With r2SCAN, we obtain for cubic Nb₉Mo₇ (space group Pm3̄m) an imaginary part of the dielectric constant due to interband transitions at 0.5 eV of 61, an imaginary part of the dielectric constant due to interband transitions at 0.75 eV of 32, an imaginary part of the dielectric constant due to interband transitions at 1 eV of 27, an imaginary part of the dielectric constant due to interband transitions at 1.25 eV of 27, an imaginary part of the dielectric constant due to interband transitions at 1.5 eV of 26 and an imaginary part of the dielectric constant due to interband transitions at 2 eV of 20.
With r2SCAN, we obtain for tetragonal Mg₂AlSi₂ (space group P4/mbm) a bandwidth of hyperbolic dispersion of 0.05 eV and a mean imaginary part of the interband dielectric function from 800 to 2500 nm of 17.
With r2SCAN, we obtain for cubic Mg₁₃Al₁₄ (space group Im3̄m) an imaginary part of the dielectric constant due to interband transitions at 0.5 eV of 177, an imaginary part of the dielectric constant due to interband transitions at 0.75 eV of 85, an imaginary part of the dielectric constant due to interband transitions at 1 eV of 58, an imaginary part of the dielectric constant due to interband transitions at 1.25 eV of 41, an imaginary part of the dielectric constant due to interband transitions at 1.5 eV of 35 and an imaginary part of the dielectric constant due to interband transitions at 2 eV of 15.
Calculations on BaSr2Mg2In2 (space group R-3m) with r2SCAN yield an In-site V_zz of 3.85 ×10²¹ V/m², a (V_xx − V_yy)/V_zz at the In site of 0.00, an absolute value of eQV_zz/h at the indium nucleus of 71.9 MHz and a maximum indium nuclear quadrupole resonance (NQR) frequency of 12.0 MHz.